* Cu on Pd(100), at 300 K and 0.01 ML/s: PBE barriers and bonds in kinetic Monte Carlo log10 of the islands per cm² 13.20, seed left bare at 1 ML 0.376 %